ScRhFeCd (I-4m2) was studied in PBEsol, where its average volume per atom equals 16 Å³ per atom.